First-principles data

Within GGA-PBEsol, Sc2GaAl3N6 in P3m1 (remark: without LO-TO splitting) is found to have a top zone-centre optical mode of 765 1/cm.

Sr2N2Cl in C2/c (-3% (001) biaxial strain, out-of-plane dimension fixed) was studied in GGA-PBEsol (remark: without LO-TO splitting), where its top zone-centre optical mode equals 1318 1/cm.

2H-BaNiO3 in P63/mmc (-1% uniaxial strain along [0001]) was studied in HISS+SOC (remark: without LO-TO splitting), where its top zone-centre optical mode equals 704 1/cm.

RhPt3Zn4 in P4/mmm was studied in PET-OMat-S (machine-learned potential) (remark: without LO-TO splitting), where its top zone-centre optical mode equals 220 1/cm.

Within r²SCAN+D3(BJ), SnWMoS6 in Cm (uniaxial ε_[010] = +2%, ε_⊥ = 0) (remark: without LO-TO splitting) is found to have a top zone-centre optical mode of 425 1/cm.

Within PET-MAD-S 1.6 (machine-learned potential), SrCuGe in P6_3/mmc ((11-20) plane strained biaxially by -0.8%) (remark: without LO-TO splitting) is found to have a top zone-centre optical mode of 211 1/cm.

Within MACE-MPA-0 (machine-learned potential), BaAu2P4 in Fddd (remark: without LO-TO splitting) is found to have a top zone-centre optical mode of 368 1/cm.

NaGaAs in C2/m was studied in rVV10 (remark: without LO-TO splitting), where its top zone-centre optical mode equals 243 1/cm.

L12 PtAu3 in Pm-3m was studied in PET-MAD-S 1.6 (machine-learned potential) (remark: without LO-TO splitting), where its top zone-centre optical mode equals 146 1/cm.

TiSi3C4 in Pmm2 was studied in SevenNet-l3i5 (machine-learned potential) (remark: without LO-TO splitting), where its top zone-centre optical mode equals 806 1/cm.

Within HSE, Rh4NiAu in P4/mmm (remark: without LO-TO splitting) is found to have a top zone-centre optical mode of 263 1/cm.

CaZrIr2 in P4/mmm ((001) plane strained biaxially by -1.5%) was studied in HSE (remark: without LO-TO splitting), where its top zone-centre optical mode equals 267 1/cm.